Calculated properties

According to r2SCAN+U, CrNa4O4 [P-1] has a magnetic moment of 0.22 μB per atom.

According to r2SCAN, Pt3MnCa2 [R-3m] has a magnetic moment of 0.00 μB per atom.

At the r2SCAN level, Zr2FeLaN4 [Cmcm] shows a magnetic moment of 0.00 μB per atom.

At the r2SCAN+rVV10 level, Sc3YTe2 [C2/m] shows a magnetic moment of 0.19 μB per atom.

According to r2SCAN, Ca3La2Sb3O14 [C2/m] has a magnetic moment of 0.05 μB per atom.

At the r2SCAN level, Sn4MnMg [I4/mcm] shows a magnetic moment of 0.00 μB per atom.

At the r2SCAN level, UCoBaS3 [Cmcm] shows a magnetic moment of 0.17 μB per atom.

At the r2SCAN+U level, Cr2P3O12 [R-3c] shows a magnetic moment of 0.18 μB per atom.